1. rhombohedral tungsten ruthenium germanide (WRu₃Ge₄) [R3], Ge_{W}[0], 32-site supercell: r²SCAN DOS near EF (about ±0.4 eV) 0.508 states/eV per atom
2. Ti2Pt2GaSb [I-42d], (110) surface, 10.7 Å film: HSE12s calculated Eg 0.18 eV
3. orthorhombic intermetallic Sc₆GaZn [Amm2]: r²SCAN DOS near EF (about ±0.4 eV) 1.292 states/eV per atom
4. HfZr4TiN6 [Pm]: r²SCAN length of lattice vector a 5.548 Å, cell parameter along the b axis 3.200 Å, lattice parameter c 7.829 Å
5. (110) tetragonal intermetallic RuNi₄Al₅ surface [P4/mmm], thickness t = 8.3 Å: GAM WF 4.66 eV
6. triclinic SrAg₂GeS₃Se [P1], Te_{S} (site 3 of 3), 1-in-12 replacement: rev-vdW-DF2 (remark: doubtful: it includes the strain energy of another functional's geometry) substitution energy 0.99 eV
7. cubic intermetallic FeRh₂In [Fm-3m], Ag_{Rh}, 1-in-16 replacement: PET-OMat-S (machine-learned potential) substitution energy 1.04 eV
8. orthorhombic calcium tin sulfide (CaSn₂S₅) [Pmmn], V_{S}[0] (4-fold site), supercell size: 32 atoms, reference: pure elements: HSE06+D3(BJ) (remark: doubtful: it includes the strain energy of another functional's geometry) E_f 2.33 eV
9. Sc4Au3Sn [R-3m], Al substituting for Sn, 1 in 4: GGA-PBEsol substitution energy 0.26 eV
10. (10-10) hexagonal intermetallic BaCu₂Al surface [P6₃/mmc], thickness t = 11.1 Å: optPBE-vdW (remark: doubtful: it includes the strain energy of another functional's geometry) surface energy 1.02 J m-2
11. (100) rutile PbO₂ surface, thickness t = 5.0 Å: GGA-PBEsol calculated min. direct gap 0.924 eV
12. SrMgZnGe2 [I-4m2], (100) surface, 10.9 Å film: r2SCAN+SOC WF 3.55 eV
13. SnAs [P63/mmc], (10-10) surface, 3.4 Å film: r²SCAN (remark: doubtful) WF 4.68 eV
14. (0001) hexagonal Ta surface [P6₃/mmc], thickness t = 5.0 Å: MS0 DOS near EF (about ±0.2 eV) 1.773 states/eV per atom
15. trigonal lead aluminum zirconium oxide (PbAl₂ZrO₆) [P-3m1], (10-10) facet, thickness t = 11.9 Å: HSE06 E_vac − E_VBM 5.56 eV
16. Cu2SiTe4 [I-42m], I substituting for Te, 12.5% I: GGA-PBEsol DOS near EF (about ±0.4 eV) 0.541 states/eV per atom